First-principles data

According to r2SCAN meta-GGA, BaSr2In3 (P4/mmm, No. 123) has a L* (CIELAB colour) of 82, a CIELAB a* of -2, a b* coordinate in CIELAB colour space of -1 and a C* of 2.